Computed values

* α-quartz SiO2(10-10) with 7.6 vicinal silanols per nm², etch step (*O)Si(OH)3 + H2O(g) + H2O(g) → *OH + H2O(g) + Si(OH)4(g) (H2O breaking the last Si-O back bond, with a second H2O as the proton's relay; once the site has reacted with 2 H2O), 1.31 nm² cell: r2SCAN+rVV10 (remark: other bonds change too) d(O–H) of the new bond in the product 0.96 angstrom